First-principles data

[r²SCAN+rVV10] C15H17F2NO2 in P2_1: electron effective mass along b = 5.4 m_0, a-axis electron effective mass = 15 m_0
[r²SCAN] CsKNpO4 in I4mm: electron mass m* in the basal (ab) plane = 1.5 m_0